First-principles data

According to DFT (PBEsol), Al7La6(10-11) [R-3m] (9.9 Å slab) has an E_vac − E_F of 3.0 eV.

According to DFT (PBEsol), AgGdSi(10-10) [P-62m] (12.1 Å slab) has an E_vac − E_F of 2.9 eV.

According to r2SCAN meta-GGA, MnSbTi(100) [P4/nmm] (8.1 Å slab) (remark: doubtful) has an E_vac − E_F of 4.1 eV.

According to DFT (PBEsol), a (0001) film of Rh (about 13 Å thick, with Ni for the outermost Rh) has an E_vac − E_F of 4.9 eV.

According to DFT (PBEsol), GePtZr(11-20) [P63mc] (6.4 Å slab) has an E_vac − E_F of 4.5 eV.

According to DFT (PBEsol), Ga2Mg5(001) [C2/c] (11.3 Å slab) has an E_vac − E_F of 3.9 eV.

At the HSE06 hybrid DFT level, AlCu2(10-10) [P-3m1] (10.7 Å slab) shows an E_vac − E_F of 4.5 eV.

At the r2SCAN meta-GGA level, the (001) surface of Ag2Cu3Al [P2/m] (13.1 Å film) shows an E_vac − E_F of 4.7 eV.

At the DFT (PBEsol) level, Cu5PtSc6(010) [Cmmm] (13.6 Å slab) shows an E_vac − E_F of 3.5 eV.

At the HSE06 hybrid DFT level, IrPt3Sb8(0001) [R-3] (7.5 Å slab) shows an E_vac − E_F of 4.6 eV.

According to MS1, a (010)-oriented film of Pd6YZn5 (approximately 12 Å in thickness, {110}-oriented in the parent tetragonal frame, platinum in place of the outermost palladium) has an E_vac − E_F of 4.7 eV.

At the DFT-LDA level, Rh2YZn2(101) [P4/mbm] (11.2 Å slab) shows an E_vac − E_F of 3.1 eV.

At the HSE06 hybrid DFT level, the (110) surface of ScAuAgGa [F-43m] (4.6 Å film) shows an E_vac − E_F of 4.0 eV.

At the r2SCAN meta-GGA level, AgAl2Cu4(100) [I4/mmm] (6.0 Å slab) (remark: doubtful: the cells may differ in a second way, such as a distortion that only some of them made, so their differences needn't come from the stated change) shows an E_vac − E_F of 4.0 eV.

At the HSE06 hybrid DFT level, the (100) surface of Ti4MoC4 [I4/m] (13.5 Å film) shows an E_vac − E_F of 3.7 eV.

According to HSE06 hybrid DFT, the (001) surface of TiVSn [I4/mmm] (7.1 Å film) has an E_vac − E_F of 4.3 eV.